Calculated properties

orthorhombic In₃Al₂P₂As₃ (Imm2) was studied in MACE-MPA-0 (machine-learned potential), where its volume equals 25.8 Å³ per atom.

tetragonal CdPbP₂ (I-42d) was studied in PET-OMAD-S (machine-learned potential), where its stiffness matrix element C44 equals 32.75 GPa, its Poisson's ratio (Voigt–Reuss–Hill average) equals 0.311, its longitudinal sound velocity v_l (polycrystalline) equals 3.803 km/s, its transverse sound velocity v_t of the polycrystalline aggregate equals 1.990 km/s and its elastic Debye temperature θ_D equals 222.3 K.

monoclinic TaNb₂Te₆H₃ (Cm) was studied in SevenNet-0+D3(BJ) (machine-learned potential), where its ΔH_f equals -0.38 eV atom⁻¹.

monoclinic Na₂HgSiS₃Se (Cm) was studied in DFT (r2SCAN), where its lowest zone-centre optic mode frequency (negative when imaginary) equals 48.05 1/cm.

Within optB88-vdW, rhombohedral Rb₄KH₅ (R-3m) is found to have a theoretical minimum direct band gap of 3.013 eV.

Within DFT-PBEsol, orthorhombic CaLu₂O₄ (Cmcm) is found to have a lowest zone-centre optic mode frequency (negative when imaginary) of 34.24 1/cm, an average electronic part of the relative permittivity of 4.350, a mean κ_lat (T = 300 K) of 6.138 W/mK, a mean κ_lat of the monoisotopic crystal at room temperature of 6.152 W/mK and a direction-averaged n(0) of 2.086.

Within hybrid DFT (HSE06), orthorhombic SnSi₇ (Pmm2) is found to have a theoretical minimum direct band gap of 0.958 eV.

RbYRuH6 (F-43m) was studied in revTPSS (remark: doubtful), where its hole effective mass (harmonic mean over directions) equals 5.663 m_e.